Calculations on Li2TlI3 (P-4m2) (under 4 GPa) with DFT-PBEsol (remark: without LO-TO splitting) yield a highest phonon wavenumber at q = 0 (without LO–TO splitting) of 434 cm⁻¹.
With r²SCAN+rVV10, we obtain for PtGaF6 (C2/m) (remark: without LO-TO splitting) a highest phonon wavenumber at q = 0 (without LO–TO splitting) of 574 cm⁻¹.
With GFN1-xTB (tight binding), we obtain for Ga4PAs2Sb (I-4) (under uniaxial strain of -2% in the [110] direction) (remark: without LO-TO splitting) a highest phonon wavenumber at q = 0 (without LO–TO splitting) of 302 cm⁻¹.
Calculations on Hf3CN2 (I4/mmm) with DFT-PBEsol (remark: without LO-TO splitting) yield a highest phonon wavenumber at q = 0 (without LO–TO splitting) of 587 cm⁻¹.
With DFT-PBEsol, we obtain for Ti2ZnN (P6_3/mmc) (under uniaxial strain of +2.4% in the [1-100] direction) (remark: without LO-TO splitting) a highest phonon wavenumber at q = 0 (without LO–TO splitting) of 634 cm⁻¹.
With DFT-PBEsol, we obtain for ZnAg5 (P4/mmm) (remark: without LO-TO splitting) a highest phonon wavenumber at q = 0 (without LO–TO splitting) of 181 cm⁻¹.
Calculations on ordered Ba0.75Ca0.25Se (Cmmm) with DFT-r2SCAN (remark: without LO-TO splitting) yield a highest phonon wavenumber at q = 0 (without LO–TO splitting) of 170 cm⁻¹.
Calculations on TiGeO4 (Cmmm) (on the lattice of HfGeO4) with DFT (LDA) (remark: without LO-TO splitting) yield a highest phonon wavenumber at q = 0 (without LO–TO splitting) of 702 cm⁻¹.
With DFT-PBEsol, we obtain for NbRu3Si4 (R3) (remark: without LO-TO splitting) a highest phonon wavenumber at q = 0 (without LO–TO splitting) of 438 cm⁻¹.
With DFT-PBEsol, we obtain for ZnCdHg2SeTe3 (Pmm2) (remark: without LO-TO splitting) a highest phonon wavenumber at q = 0 (without LO–TO splitting) of 178 cm⁻¹.
With PET-MAD-S 1.6 (machine-learned potential), we obtain for Be2Sn2P3Sb (C2) (remark: without LO-TO splitting) a highest phonon wavenumber at q = 0 (without LO–TO splitting) of 552 cm⁻¹.
Calculations on PdTeO3 (P2_1/m) ((001) in-plane biaxial strain of +0.5%) with r²SCAN+rVV10 (remark: without LO-TO splitting) yield a highest phonon wavenumber at q = 0 (without LO–TO splitting) of 703 cm⁻¹.
Calculations on In4Ga3P3As4 (R3m) (under uniaxial strain of +3% in the [0001] direction) with DFT-r2SCAN (remark: without LO-TO splitting) yield a highest phonon wavenumber at q = 0 (without LO–TO splitting) of 346 cm⁻¹.
Calculations on ordered AuIn0.5Al1.5 (P-4m2) with MACE-MPA-0 (machine-learned potential) (remark: without LO-TO splitting) yield a highest phonon wavenumber at q = 0 (without LO–TO splitting) of 265 cm⁻¹.
With HSE03, we obtain for Pd2In3 (P-3m1) ((0001) in-plane biaxial strain of -2.4%) (remark: doubtful: the k-mesh, or the interpolation on it, may be too coarse; without LO-TO splitting) a highest phonon wavenumber at q = 0 (without LO–TO splitting) of 181 cm⁻¹.
Calculations on BaSrAg2As2 (P-3m1) with DFT-r2SCAN (remark: without LO-TO splitting) yield a highest phonon wavenumber at q = 0 (without LO–TO splitting) of 167 cm⁻¹.